Simulation summary

Crystal, Symmetry, Method, Result
Ce2EuSi2S8, "Cc, no. 9", r²SCAN, number of electrons in occupied 5d states per Ce atom 1.6; number of electrons in occupied 4f states per Ce atom 1.2; occupied Ce 4f band centre relative to the VBM -1.04 eV; number of electrons in occupied 5d states per Eu atom 1.2; number of electrons in occupied 4f states per Eu atom 6.9; occupied Eu 4f band centre relative to the VBM -0.08 eV
Ca3NiAg, "P21/m, no. 11", r²SCAN, number of electrons in occupied 3d states per Ni atom 9.1; mean energy of the filled nickel 3d states measured from the Fermi level -1.67 eV; number of electrons in occupied 4d states per Ag atom 9.9; mean energy of the filled silver 4d states measured from the Fermi level -5.11 eV
Cu2Au3Zn2, "C2/m, no. 12", r²SCAN, number of electrons in occupied 3d states per Cu atom 9.8; mean energy of the filled copper 3d states measured from the Fermi level -2.90 eV; number of electrons in occupied 5d states per Au atom 9.8; mean energy of the filled gold 5d states measured from the Fermi level -4.82 eV; number of electrons in occupied 3d states per Zn atom 10; mean energy of the filled zinc 3d states measured from the Fermi level -7.69 eV
Ti3SiCN, "P-3m1, no. 164", r²SCAN, number of electrons in occupied 2p states per N atom 4.2; mean energy of the filled nitrogen 2p states measured from the Fermi level -5.51 eV
CrV(PO4)2F2, "P-1, no. 2", r²SCAN+U, number of electrons in occupied 2p states per O atom 4.9; occupied O 2p band centre relative to the VBM -3.78 eV; number of electrons in occupied 2p states per F atom 5.5; occupied F 2p band centre relative to the VBM -5.10 eV
CsKGa2H8, "R-3, no. 148", r²SCAN, number of electrons in occupied 5p states per Cs atom 6.0; occupied Cs 5p band centre relative to the VBM -6.27 eV; number of electrons in occupied 3p states per K atom 6.0; occupied K 3p band centre relative to the VBM -11.75 eV; number of electrons in occupied 4s states per Ga atom 0.9; occupied Ga 4s band centre relative to the VBM -5.00 eV
Sc2ZrS3, "P63/mmc, no. 194", r²SCAN, number of electrons in occupied 3d states per Sc atom 2.0; mean energy of the filled scandium 3d states measured from the Fermi level -3.66 eV; number of electrons in occupied 4d states per Zr atom 3.1; mean energy of the filled zirconium 4d states measured from the Fermi level -3.58 eV; number of electrons in occupied 3p states per S atom 4.7; mean energy of the filled sulfur 3p states measured from the Fermi level -5.80 eV
YNi2Si2, "P4/nmm, no. 129", r²SCAN, number of electrons in occupied 4d states per Y atom 2.3; mean energy of the filled yttrium 4d states measured from the Fermi level -2.93 eV; number of electrons in occupied 3d states per Ni atom 8.9; mean energy of the filled nickel 3d states measured from the Fermi level -2.44 eV; number of electrons in occupied 3p states per Si atom 3.0; mean energy of the filled silicon 3p states measured from the Fermi level -3.67 eV
La4Ni3Zn, Pmm2, r²SCAN, number of electrons in occupied 3d states per Zn atom 9.9; mean energy of the filled zinc 3d states measured from the Fermi level -7.34 eV
ScHfIn2, "P4/mmm, no. 123", r²SCAN, number of electrons in occupied 3d states per Sc atom 1.9; mean energy of the filled scandium 3d states measured from the Fermi level -1.41 eV; number of electrons in occupied 5d states per Hf atom 3.1; mean energy of the filled hafnium 5d states measured from the Fermi level -1.79 eV; number of electrons in occupied 5s states per In atom 1.1; mean energy of the filled indium 5s states measured from the Fermi level -6.14 eV
ZnNiTiO4, "Imma, no. 74", r²SCAN+U, number of electrons in occupied 3d states per Zn atom 9.9; occupied Zn 3d band centre relative to the VBM -5.01 eV; number of electrons in occupied 3d states per Ni atom 8.2; occupied Ni 3d band centre relative to the VBM -2.63 eV; number of electrons in occupied 3d states per Ti atom 1.9; occupied Ti 3d band centre relative to the VBM -4.17 eV
LaYMg6, "P-6m2, no. 187", r²SCAN, number of electrons in occupied 5d states per La atom 3.4; mean energy of the filled lanthanum 5d states measured from the Fermi level -1.09 eV; number of electrons in occupied 4f states per La atom 0.1; mean energy of the filled lanthanum 4f states measured from the Fermi level -0.67 eV; number of electrons in occupied 4d states per Y atom 2.8; mean energy of the filled yttrium 4d states measured from the Fermi level -0.97 eV
Co3TeO8, "P1, no. 1", r²SCAN+U, number of electrons in occupied 3d states per Co atom 7.1; occupied Co 3d band centre relative to the VBM -3.09 eV; number of electrons in occupied 5s states per Te atom 0.7; occupied Te 5s band centre relative to the VBM -10.65 eV; number of electrons in occupied 5p states per Te atom 1.2; occupied Te 5p band centre relative to the VBM -6.66 eV
MgGeIrO6, "P-31c, no. 163", r²SCAN, number of electrons in occupied 2p states per O atom 4.9; occupied O 2p band centre relative to the VBM -3.38 eV
Ba5Al2As6, "Pbam, no. 55", r²SCAN+rVV10, number of electrons in occupied 5p states per Ba atom 6.0; occupied Ba 5p band centre relative to the VBM -13.37 eV; number of electrons in occupied 3p states per Al atom 1.9; number of electrons in occupied 4s states per As atom 1.7; occupied As 4s band centre relative to the VBM -10.01 eV; number of electrons in occupied 4p states per As atom 4.4
FePdGa2, P4/mmm, r²SCAN, number of electrons in occupied 3d states per Fe atom 6.9; mean energy of the filled iron 3d states measured from the Fermi level -1.99 eV; number of electrons in occupied 4d states per Pd atom 9.3; mean energy of the filled palladium 4d states measured from the Fermi level -3.67 eV; number of electrons in occupied 4s states per Ga atom 1.0; mean energy of the filled gallium 4s states measured from the Fermi level -7.64 eV
SrLa2Zn2Ga2, R-3m, r²SCAN, number of electrons in occupied 4s states per Ga atom 1.4; mean energy of the filled gallium 4s states measured from the Fermi level -6.44 eV; number of electrons in occupied 4p states per Ga atom 3.0; mean energy of the filled gallium 4p states measured from the Fermi level -1.99 eV
C17H15BrO3, "P-1, no. 2", r²SCAN+rVV10, number of electrons in occupied 2p states per C atom 2.7; occupied C 2p band centre relative to the VBM -5.50 eV; number of electrons in occupied 1s states per H atom 0.7; occupied H 1s band centre relative to the VBM -6.07 eV; number of electrons in occupied 2p states per O atom 4.3; occupied O 2p band centre relative to the VBM -4.62 eV
RhGeSe, "P21, no. 4", r²SCAN, number of electrons in occupied 4p states per Se atom 4.2; occupied Se 4p band centre relative to the VBM -4.01 eV
BaWN3, "P1, no. 1", r²SCAN, number of electrons in occupied 5p states per Ba atom 6.0; occupied Ba 5p band centre relative to the VBM -12.49 eV; number of electrons in occupied 5d states per W atom 3.7; occupied W 5d band centre relative to the VBM -4.01 eV; number of electrons in occupied 2p states per N atom 4.0; occupied N 2p band centre relative to the VBM -3.25 eV
Sc10As3Se3, P-62m, r²SCAN, number of electrons in occupied 4p states per Se atom 4.6; mean energy of the filled selenium 4p states measured from the Fermi level -5.48 eV
CsTlThTe3, "P21/m, no. 11", r²SCAN+rVV10, number of electrons in occupied 5f states per Th atom 0.6; occupied Th 5f band centre relative to the VBM -1.31 eV; number of electrons in occupied 5s states per Te atom 1.7; occupied Te 5s band centre relative to the VBM -10.34 eV; number of electrons in occupied 5p states per Te atom 4.5; occupied Te 5p band centre relative to the VBM -1.83 eV
SrPt2CuGa, I-4m2, r²SCAN, number of electrons in occupied 4p states per Ga atom 2.2; mean energy of the filled gallium 4p states measured from the Fermi level -3.70 eV
LaCuC, "C2/m, no. 12", r²SCAN, number of electrons in occupied 5d states per La atom 2.0; mean energy of the filled lanthanum 5d states measured from the Fermi level -2.75 eV; number of electrons in occupied 4f states per La atom 0.2; mean energy of the filled lanthanum 4f states measured from the Fermi level -2.30 eV; number of electrons in occupied 3d states per Cu atom 9.7; mean energy of the filled copper 3d states measured from the Fermi level -3.13 eV
Ca2LaGeN, P4/mmm, r²SCAN, number of electrons in occupied 5d states per La atom 2.0; mean energy of the filled lanthanum 5d states measured from the Fermi level -2.17 eV; number of electrons in occupied 4f states per La atom 0.2; mean energy of the filled lanthanum 4f states measured from the Fermi level -1.76 eV; number of electrons in occupied 4s states per Ge atom 1.6; mean energy of the filled germanium 4s states measured from the Fermi level -7.60 eV
K4AgPu3O12, C2/m, r²SCAN+U, number of electrons in occupied 3p states per K atom 6.0; occupied K 3p band centre relative to the VBM -12.28 eV; number of electrons in occupied 4d states per Ag atom 9.8; occupied Ag 4d band centre relative to the VBM -1.74 eV; number of electrons in occupied 6d states per Pu atom 1.6; occupied Pu 6d band centre relative to the VBM -3.65 eV
Rh2PdCu9, "P4/mmm, no. 123", r²SCAN, number of electrons in occupied 4d states per Rh atom 8.6; mean energy of the filled rhodium 4d states measured from the Fermi level -2.16 eV; number of electrons in occupied 4d states per Pd atom 9.5; mean energy of the filled palladium 4d states measured from the Fermi level -3.00 eV; number of electrons in occupied 3d states per Cu atom 9.8; mean energy of the filled copper 3d states measured from the Fermi level -2.59 eV
K3Ca2WO6, "C2/m, no. 12", r²SCAN+U, number of electrons in occupied 3p states per K atom 5.9; occupied K 3p band centre relative to the VBM -14.59 eV; number of electrons in occupied 5d states per W atom 3.3; occupied W 5d band centre relative to the VBM -4.92 eV; number of electrons in occupied 2p states per O atom 5.2; occupied O 2p band centre relative to the VBM -3.68 eV
Ru2GaSn, "P4/mmm, no. 123", r²SCAN, number of electrons in occupied 5s states per Sn atom 1.1; mean energy of the filled tin 5s states measured from the Fermi level -8.72 eV; number of electrons in occupied 5p states per Sn atom 2.4; mean energy of the filled tin 5p states measured from the Fermi level -4.42 eV
NbCrMnAl, "F-43m, no. 216", r²SCAN, number of electrons in occupied 4d states per Nb atom 4.4; mean energy of the filled niobium 4d states measured from the Fermi level -2.51 eV; number of electrons in occupied 3d states per Cr atom 5.1; mean energy of the filled chromium 3d states measured from the Fermi level -2.19 eV; number of electrons in occupied 3d states per Mn atom 5.9; mean energy of the filled manganese 3d states measured from the Fermi level -1.72 eV
Cs5BiF2, "Cmcm, no. 63", r²SCAN+rVV10, number of electrons in occupied 5p states per Cs atom 5.9; occupied Cs 5p band centre relative to the VBM -10.03 eV; number of electrons in occupied 6s states per Bi atom 1.8; occupied Bi 6s band centre relative to the VBM -8.88 eV; number of electrons in occupied 6p states per Bi atom 4.7; occupied Bi 6p band centre relative to the VBM -0.34 eV
Np2Pd2In, P4/mbm, r²SCAN, number of electrons in occupied 5s states per In atom 1.1; mean energy of the filled indium 5s states measured from the Fermi level -5.58 eV; number of electrons in occupied 5p states per In atom 2.0; mean energy of the filled indium 5p states measured from the Fermi level -2.17 eV